First-principles data

compound; symmetry; case; method; remark; result
InGa3Se4; P2/m; -; rVV10; without LO-TO splitting; maximum zone-center phonon frequency (no LO-TO splitting) 273 cm⁻¹
MgSrBa2 (110); P4/mmm; 18.3 Å film; DFT-r2SCAN; -; "average nearest-neighbor distance 3.821 Å; vertical distance between the film's topmost and bottommost nuclei 15.65 Å; minimum nearest-neighbour distance 3.608 Å"